Calculated properties

## Li₂AgTlCl₆ in R3, rhombohedral, Sn on the Tl site, on 1 of 4 sublattice sites
PBEsol results
ΔE_sub: -0.8 eV

## InAl₃PAs₃(112̄0) slab in P3m1, trigonal, 10.1 Å slab
r2SCAN+D3(BJ) results
computed energy gap: 1.7 eV

## Mg₆ZnIn₂ in P6̄2m, hexagonal
r2SCAN results
V/N: 21 A^3/atom

## Rb₂AgBiCl₆ in I4/m, tetragonal, Se on the Cl site (4-fold site), on 1 of 18 sublattice sites
PBEsol results
computed largest spacing between adjacent energy levels near the Fermi level: 1.638 eV
computed ε(lowest unoccupied) − ε(highest occupied): 0.000 eV

## Mo₄Ge₃Si₅ in P4mm, tetragonal, neutral Si vacancy (site 5 of 5), periodic cell with 48 atoms
HSE06 results
mean density of states in a window of roughly ±0.4 eV centred on EF: 0.207 states/eV per atom

## CaPdPtGe₂ in I4̄m2, tetragonal
LDA results
remark: doubtful: it includes the strain energy of another functional's geometry
E_f: -0.8 eV atom⁻¹

## Cd₃SSe₂ in P3m1, trigonal, neutral Cd vacancy (site 6 of 6), 36-atom simulation cell, with respect to the elemental phases
MS-PBEl results
remark: doubtful: it includes the strain energy of another functional's geometry
defect formation energy: 3.4 eV

## MgAgBi, film with its surfaces parallel to the (110) planes, thickness ~12 Å, Au replacing the outermost Ag atoms
HSE06 results
workfunction: 4.1 eV

## Pd2SnSe3 in P-3m1, (0001) surface, 10.0 Å film
PET-OMat-S (machine-learned potential) results
surface formation energy: 0.2 J/m^2

## Rh₃Si in I4/mcm, tetragonal
r2SCAN results
V/N: 13 A^3/atom

## HfTa₅Mo₆ in Immm, orthorhombic, neutral O interstitial defect, 24-atom simulation cell, with respect to the elemental phases
HSE06 results
remark: doubtful: it includes the strain energy of another functional's geometry
defect formation energy: -3.3 eV

## Mg3Zn8Al in Cm, neutral Al-on-Mg antisite (next to 1 Al, 3 Mg and 12 Zn), 36-atom cell
r2SCAN+D3(BJ) results
mean density of states in a window of roughly ±0.4 eV centred on EF: 0.271 states/eV per atom